Crystal, Space group, Case, Functional, Theoretical bandgap [eV]
Al4GaIn3O12, R3, at 20 GPa, revPBE, 3.25